Simulation summary

Compound & Symmetry & Functional & Result \\
\hline
monoclinic LaSiP$_3$ & P2$_1$/c & r²SCAN & one-dimensional r.m.s. amplitude of vibration of lanthanum atoms at 298 K 0.088 Å; one-dimensional r.m.s. amplitude of vibration of silicon atoms at 298 K 0.085 Å; one-dimensional r.m.s. amplitude of vibration of phosphorus atoms at 298 K 0.091 Å \\
hexagonal Ru$_2$LuBa$_3$O$_9$ & P6$_3$/mmc & r²SCAN & one-dimensional r.m.s. amplitude of vibration of barium atoms at 298 K 0.088 Å; one-dimensional r.m.s. amplitude of vibration of lutetium atoms at 298 K 0.059 Å; one-dimensional r.m.s. amplitude of vibration of ruthenium atoms at 298 K 0.056 Å; one-dimensional r.m.s. amplitude of vibration of oxygen atoms at 298 K 0.092 Å \\
tetragonal VFeAsO$_6$ & P4$_2$nm & r²SCAN+U & one-dimensional r.m.s. amplitude of vibration of iron atoms at 298 K 0.061 Å; one-dimensional r.m.s. amplitude of vibration of vanadium atoms at 298 K 0.058 Å; one-dimensional r.m.s. amplitude of vibration of arsenic atoms at 298 K 0.051 Å; one-dimensional r.m.s. amplitude of vibration of oxygen atoms at 298 K 0.066 Å \\
spessartine (Al$_2$Mn$_3$Si$_3$O$_{12}$) & - & r²SCAN+U & one-dimensional r.m.s. amplitude of vibration of manganese atoms at 298 K 0.084 Å; one-dimensional r.m.s. amplitude of vibration of aluminum atoms at 298 K 0.059 Å; one-dimensional r.m.s. amplitude of vibration of silicon atoms at 298 K 0.055 Å; one-dimensional r.m.s. amplitude of vibration of oxygen atoms at 298 K 0.070 Å \\
monoclinic MoNbCa$_2$O$_6$ & P2$_1$/c & r²SCAN+U & one-dimensional r.m.s. amplitude of vibration of calcium atoms at 298 K 0.084 Å; one-dimensional r.m.s. amplitude of vibration of niobium atoms at 298 K 0.055 Å; one-dimensional r.m.s. amplitude of vibration of molybdenum atoms at 298 K 0.053 Å; one-dimensional r.m.s. amplitude of vibration of oxygen atoms at 298 K 0.081 Å \\
monoclinic Ba$_2$Sb$_2$O$_5$ & P2$_1$/c & r²SCAN & one-dimensional r.m.s. amplitude of vibration of barium atoms at 298 K 0.101 Å; one-dimensional r.m.s. amplitude of vibration of antimony atoms at 298 K 0.091 Å; one-dimensional r.m.s. amplitude of vibration of oxygen atoms at 298 K 0.126 Å \\
thiospinel Cr$_4$FeCuS$_8$ & - & r²SCAN & one-dimensional r.m.s. amplitude of vibration of copper atoms at 298 K 0.094 Å; one-dimensional r.m.s. amplitude of vibration of iron atoms at 298 K 0.079 Å; one-dimensional r.m.s. amplitude of vibration of chromium atoms at 298 K 0.075 Å; one-dimensional r.m.s. amplitude of vibration of sulfur atoms at 298 K 0.078 Å \\
CuBS2 & I-42d & r²SCAN & one-dimensional r.m.s. amplitude of vibration of copper atoms at 298 K 0.093 Å; one-dimensional r.m.s. amplitude of vibration of boron atoms at 298 K 0.075 Å; one-dimensional r.m.s. amplitude of vibration of sulfur atoms at 298 K 0.069 Å \\
monoclinic Al$_4$CoB$_2$O$_{10}$ & P2$_1$/c & r²SCAN+U & one-dimensional r.m.s. amplitude of vibration of cobalt atoms at 298 K 0.061 Å; one-dimensional r.m.s. amplitude of vibration of aluminum atoms at 298 K 0.055 Å; one-dimensional r.m.s. amplitude of vibration of boron atoms at 298 K 0.057 Å; one-dimensional r.m.s. amplitude of vibration of oxygen atoms at 298 K 0.059 Å \\
spinel Co$_3$O$_4$ & - & r²SCAN+U & one-dimensional r.m.s. amplitude of vibration of cobalt atoms at 298 K 0.055 Å; one-dimensional r.m.s. amplitude of vibration of oxygen atoms at 298 K 0.062 Å \\
γ-WFe$_2$O$_6$ & - & r²SCAN+U & one-dimensional r.m.s. amplitude of vibration of iron atoms at 298 K 0.068 Å; one-dimensional r.m.s. amplitude of vibration of tungsten atoms at 298 K 0.057 Å; one-dimensional r.m.s. amplitude of vibration of oxygen atoms at 298 K 0.072 Å \\
cubic GaIrRuZr & F$\bar{4}$3m & r²SCAN & one-dimensional r.m.s. amplitude of vibration of zirconium atoms at 298 K 0.056 Å; one-dimensional r.m.s. amplitude of vibration of ruthenium atoms at 298 K 0.058 Å; one-dimensional r.m.s. amplitude of vibration of iridium atoms at 298 K 0.057 Å; one-dimensional r.m.s. amplitude of vibration of gallium atoms at 298 K 0.069 Å \\
tetragonal NdSF & P4/nmm & r²SCAN & one-dimensional r.m.s. amplitude of vibration of neodymium atoms at 298 K 0.070 Å; one-dimensional r.m.s. amplitude of vibration of sulfur atoms at 298 K 0.077 Å; one-dimensional r.m.s. amplitude of vibration of fluorine atoms at 298 K 0.090 Å \\
tetragonal Ca$_{11}$C$_2$N$_{10}$ & P4$_2$/mnm & r²SCAN & one-dimensional r.m.s. amplitude of vibration of calcium atoms at 298 K 0.093 Å; one-dimensional r.m.s. amplitude of vibration of carbon atoms at 298 K 0.094 Å; one-dimensional r.m.s. amplitude of vibration of nitrogen atoms at 298 K 0.107 Å \\
Ag2CdSiS4 & Pmn21 & r²SCAN & one-dimensional r.m.s. amplitude of vibration of silver atoms at 298 K 0.180 Å; one-dimensional r.m.s. amplitude of vibration of cadmium atoms at 298 K 0.144 Å; one-dimensional r.m.s. amplitude of vibration of silicon atoms at 298 K 0.105 Å; one-dimensional r.m.s. amplitude of vibration of sulfur atoms at 298 K 0.126 Å \\
trigonal Ga$_4$In$_2$O$_9$ & P$\bar{3}$c1 & r²SCAN & one-dimensional r.m.s. amplitude of vibration of indium atoms at 298 K 0.061 Å; one-dimensional r.m.s. amplitude of vibration of gallium atoms at 298 K 0.063 Å; one-dimensional r.m.s. amplitude of vibration of oxygen atoms at 298 K 0.070 Å \\
orthorhombic BaNaP$_3$O$_9$ & P2$_1$2$_1$2$_1$ & r²SCAN & one-dimensional r.m.s. amplitude of vibration of sodium atoms at 298 K 0.129 Å; one-dimensional r.m.s. amplitude of vibration of barium atoms at 298 K 0.100 Å; one-dimensional r.m.s. amplitude of vibration of phosphorus atoms at 298 K 0.093 Å; one-dimensional r.m.s. amplitude of vibration of oxygen atoms at 298 K 0.115 Å \\
rhombohedral HfNi$_2$GeO$_6$ & R3 & r²SCAN+U & one-dimensional r.m.s. amplitude of vibration of nickel atoms at 298 K 0.062 Å; one-dimensional r.m.s. amplitude of vibration of hafnium atoms at 298 K 0.055 Å; one-dimensional r.m.s. amplitude of vibration of germanium atoms at 298 K 0.053 Å; one-dimensional r.m.s. amplitude of vibration of oxygen atoms at 298 K 0.067 Å \\
BaMn2(PO4)2 & R-3 & r²SCAN+U & one-dimensional r.m.s. amplitude of vibration of barium atoms at 298 K 0.099 Å; one-dimensional r.m.s. amplitude of vibration of manganese atoms at 298 K 0.087 Å; one-dimensional r.m.s. amplitude of vibration of phosphorus atoms at 298 K 0.071 Å; one-dimensional r.m.s. amplitude of vibration of oxygen atoms at 298 K 0.093 Å \\
BaMnP2S8 & P-3 & r²SCAN & one-dimensional r.m.s. amplitude of vibration of barium atoms at 298 K 0.121 Å; one-dimensional r.m.s. amplitude of vibration of manganese atoms at 298 K 0.085 Å; one-dimensional r.m.s. amplitude of vibration of phosphorus atoms at 298 K 0.087 Å; one-dimensional r.m.s. amplitude of vibration of sulfur atoms at 298 K 0.108 Å \\
tetragonal YbCaH$_2$Cl$_2$ & P4mm & r²SCAN & one-dimensional r.m.s. amplitude of vibration of calcium atoms at 298 K 0.098 Å; one-dimensional r.m.s. amplitude of vibration of ytterbium atoms at 298 K 0.095 Å; one-dimensional r.m.s. amplitude of vibration of hydrogen atoms at 298 K 0.149 Å; one-dimensional r.m.s. amplitude of vibration of chlorine atoms at 298 K 0.104 Å \\
orthorhombic Sc$_3$GeSe$_2$ & Immm & r²SCAN & one-dimensional r.m.s. amplitude of vibration of scandium atoms at 298 K 0.085 Å; one-dimensional r.m.s. amplitude of vibration of germanium atoms at 298 K 0.075 Å; one-dimensional r.m.s. amplitude of vibration of selenium atoms at 298 K 0.077 Å \\
TlGdS2 & R-3m & r²SCAN+rVV10 & one-dimensional r.m.s. amplitude of vibration of thallium atoms at 298 K 0.152 Å; one-dimensional r.m.s. amplitude of vibration of gadolinium atoms at 298 K 0.091 Å; one-dimensional r.m.s. amplitude of vibration of sulfur atoms at 298 K 0.098 Å \\
monoclinic CuYSe$_2$ & C2/m & r²SCAN & one-dimensional r.m.s. amplitude of vibration of yttrium atoms at 298 K 0.091 Å; one-dimensional r.m.s. amplitude of vibration of copper atoms at 298 K 0.120 Å; one-dimensional r.m.s. amplitude of vibration of selenium atoms at 298 K 0.091 Å \\
orthorhombic WTaTlO$_6$ & Ima2 & r²SCAN & one-dimensional r.m.s. amplitude of vibration of thallium atoms at 298 K 0.235 Å; one-dimensional r.m.s. amplitude of vibration of tantalum atoms at 298 K 0.075 Å; one-dimensional r.m.s. amplitude of vibration of tungsten atoms at 298 K 0.070 Å; one-dimensional r.m.s. amplitude of vibration of oxygen atoms at 298 K 0.092 Å \\
W7Mo & Im-3m & r²SCAN & one-dimensional r.m.s. amplitude of vibration of tungsten atoms at 298 K 0.046 Å; one-dimensional r.m.s. amplitude of vibration of molybdenum atoms at 298 K 0.047 Å \\
orthorhombic Al$_3$LaCaO$_7$ & Cmm2 & r²SCAN & one-dimensional r.m.s. amplitude of vibration of calcium atoms at 298 K 0.100 Å; one-dimensional r.m.s. amplitude of vibration of lanthanum atoms at 298 K 0.076 Å; one-dimensional r.m.s. amplitude of vibration of aluminum atoms at 298 K 0.070 Å; one-dimensional r.m.s. amplitude of vibration of oxygen atoms at 298 K 0.097 Å \\
BeCN2 & I-4m2 & r²SCAN & one-dimensional r.m.s. amplitude of vibration of beryllium atoms at 298 K 0.086 Å; one-dimensional r.m.s. amplitude of vibration of carbon atoms at 298 K 0.077 Å; one-dimensional r.m.s. amplitude of vibration of nitrogen atoms at 298 K 0.085 Å \\
GeNb2O6 & Cc & r²SCAN & one-dimensional r.m.s. amplitude of vibration of germanium atoms at 298 K 0.086 Å; one-dimensional r.m.s. amplitude of vibration of niobium atoms at 298 K 0.064 Å; one-dimensional r.m.s. amplitude of vibration of oxygen atoms at 298 K 0.085 Å \\
orthorhombic HoCsSiS$_4$ & P2$_1$2$_1$2$_1$ & r²SCAN+rVV10 & one-dimensional r.m.s. amplitude of vibration of cesium atoms at 298 K 0.163 Å; one-dimensional r.m.s. amplitude of vibration of holmium atoms at 298 K 0.103 Å; one-dimensional r.m.s. amplitude of vibration of silicon atoms at 298 K 0.100 Å; one-dimensional r.m.s. amplitude of vibration of sulfur atoms at 298 K 0.111 Å \\
CdAlSbS & R3m & r²SCAN+rVV10 & one-dimensional r.m.s. amplitude of vibration of cadmium atoms at 298 K 0.130 Å; one-dimensional r.m.s. amplitude of vibration of aluminum atoms at 298 K 0.108 Å; one-dimensional r.m.s. amplitude of vibration of antimony atoms at 298 K 0.103 Å; one-dimensional r.m.s. amplitude of vibration of sulfur atoms at 298 K 0.110 Å \\
tetragonal CsPO$_2$N$_2$H$_4$ & P4$_3$2$_1$2 & r²SCAN & one-dimensional r.m.s. amplitude of vibration of cesium atoms at 298 K 0.147 Å; one-dimensional r.m.s. amplitude of vibration of phosphorus atoms at 298 K 0.121 Å; one-dimensional r.m.s. amplitude of vibration of oxygen atoms at 298 K 0.150 Å; one-dimensional r.m.s. amplitude of vibration of nitrogen atoms at 298 K 0.148 Å; one-dimensional r.m.s. amplitude of vibration of hydrogen atoms at 298 K 0.193 Å \\